Calculated properties

cubic SrF2(111) on top of rhombohedral RbNdS2(0001)
functional: r²SCAN+rVV10
ideal work of separation (W_sep): 0.237 J/m²
minimum distance across the interface d_min: 3.02 Å
interface dipole: 0.876 eV

tetragonal AlInP2(112) [zincblende (110)] on top of zircon-type HfSiO4(101)
functional: r²SCAN+rVV10
ideal work of separation (W_sep): 0.830 J/m²
minimum distance across the interface d_min: 1.86 Å
interface dipole: 1.21 eV

cubic Fe(110) on top of antifluorite Li2O(111)
functional: r²SCAN+rVV10
remark: this method failed a lab check: work of separation
ideal work of separation (W_sep): 0.646 J/m²

rhombohedral Ni3Se2(11-20)/tetragonal LiOH(001) Schottky contact
functional: r²SCAN+rVV10 with HSE06 band edges
remark: this method failed a lab check: a barrier's change between two metals on one substrate
Schottky barrier height for electrons: 1.98 eV
Schottky barrier height for holes: 4.20 eV

Sr on BeTe(110)
functional: r²SCAN with HSE06 band edges
remark: this method failed a lab check: a barrier's change between two contacts on one III–V crystal; this method failed a lab check: a barrier's change between two nitrides or other such compounds on Si or Ge
Schottky barrier height for electrons: 1.04 eV
Schottky barrier height for holes: 1.37 eV

tetragonal LaOCl(001) on top of orthorhombic Sb2Se3(101)
functional: r²SCAN+rVV10
ideal work of separation (W_sep): 0.226 J/m²
minimum distance across the interface d_min: 3.27 Å
interface dipole: 0.401 eV

hexagonal AlN(11-20) on top of α-CdP2(100)
functional: r²SCAN+rVV10
ideal work of separation (W_sep): 0.961 J/m²
minimum distance across the interface d_min: 2.35 Å
interface dipole: 0.223 eV

rock-salt LiH(100) on top of tetragonal K2MgH4(001)
functional: r²SCAN+rVV10
ideal work of separation (W_sep): 0.313 J/m²
minimum distance across the interface d_min: 2.09 Å
interface dipole: 1.40 eV